DFT results

Q: What does PBEsol+D3 give for a Bi-for-Se substitution (BiSe) (site 2 of 2) in selenium dioxide (Pmc2₁) (1 out of 8) (remark: doubtful: it includes the strain energy of another functional's geometry)?
A: The ΔE_sub is -0.27 eV.

Task: estimate the DFT-HSE06 result for a (001) slab of calcium scandium oxide Ca₂ScO₃ (Immm) (9.9 Å slab).
Answer: work function φ 3.43 eV

Q: What does SG4 give for a (100) slab of Au₂Cu₂Sn intermetallic (P4/mbm) (10.4 Å slab)?
A: The work function φ is 4.54 eV.

Q: What does PET-OMAD-S (machine-learned potential) give for La₈Bi₂AsP₃Te₂ (C2/m)?
A: The cell volume per atom is 30.7 Å3/atom.

Task: estimate the optB88-vdW result for a (112̄0) slab of strontium hexafluorogermanate (R3̄m) (7.1 Å slab).
Answer: surface energy σ 0.43 J m⁻²

Q: What does DFT-r2SCAN give for the (101) surface of Cs2TeCl4I2 (I4/mmm) (18.8 Å film)?
A: The surface energy σ is 0.06 J m⁻².

Task: estimate the BLYP result for a (100) slab of LaIrSn₃ intermetallic (thickness: approx. 10 Å, indexing: ordered cell, substitution: Al for outermost Sn).
Answer: work function φ 3.26 eV

Task: estimate the r2SCAN+rVV10 result for the manganese cobalt silicide MnCoSi₂ (C2/m).
Answer: density of states within about 0.4 eV of the Fermi energy 0.269 states/eV per atom